First-principles data

Within PET-OMat-S (machine-learned potential), tetragonal CaAlIn in P-4m2, No. 115 (superlattice, 2/2 stacking) is found to have a K$_{0}$ of 41 GPa.
Within PBEsol+D3(BJ), a freestanding sheet of InGaS$_{2}$ (2L, parallel orientation, S eclipsing S) is found to have a theoretical VBM–CBM gap of 1.5 eV.
Within PET-MAD-S 1.6 (machine-learned potential), rhombohedral LaYCF in R-3m, No. 166 (superlattice, 4/4 stacking) is found to have an enthalpy of formation of -1.8 eV atom⁻¹.
Within PBE, trigonal GaSbAl$_{2}$N$_{2}$As$_{2}$ in P3m1, No. 156 (superlattice, 1/1 stacking) is found to have an enthalpy of formation of 0.0 eV atom⁻¹.
Within AM05, rhombohedral PdRh in R-3m, No. 166 (superlattice, 1/1 stacking) is found to have an atomic volume of 14 Å³ per atom.
trigonal TaNbCN in P3m1, No. 156 (superlattice, 2/2 stacking) was studied in PBE, where its density of states within about 0.4 eV of the Fermi energy equals 0.496 states/eV per atom.
Within revPBE, orthorhombic MgCdSeS in I2$_{1}$2$_{1}$2$_{1}$, No. 24 (superlattice, 1/1 stacking) is found to have a m$_{e}$* of 0.19 m_0.
A freestanding sheet of WSSe (double layer, interlayer rotation 180°, Se at the S top site) was studied in r2SCAN (remark: doubtful), where its ionization energy equals 5.9 eV.
Within PBE+D3(BJ), a freestanding sheet of BiSbSe$_{3}$ (remark: doubtful) is found to have an ionization energy of 5.6 eV.
Within PBE, Co2Ni2Si3Ge in Pm (1 + 1 superlattice) is found to have an atomic volume of 12 Å³ per atom.
HfTiSi2C4 in P3m1 (2 + 2 superlattice) was studied in MACE-MPA-0+D3(BJ) (machine-learned potential), where its enthalpy of formation equals 0.0 eV atom⁻¹.
Within MACE-MPA-0+D3(BJ) (machine-learned potential), In3Ga3P5As in Cm (1 + 1 superlattice) is found to have an enthalpy of formation of -0.3 eV atom⁻¹.